DFT results

Compound; Space group; System; Functional; Remark; E_form [eV]
Zr6AuSn; Pm-3; neutral Sn-on-Zr antisite, 32-atom cell, from the pure elements; r²SCAN+SOC; doubtful: it includes the strain energy of another functional's geometry; 0.39
Sn2PtS4Se2; -; neutral Sn vacancy (next to 3 S and 3 Se) in a sheet, 27-atom cell, from the pure elements; PET-OMat-S (machine-learned potential); -; 2.90
C8 Si7 Sn1; C2; C_i^×, 48-atom supercell, elemental reference states; r2SCAN; -; 5.71
C2 Mo1 Si1; P-4m2; V_Mo^×, 32-atom supercell, elemental reference states; PET-OMAD-S (machine-learned potential); -; 1.91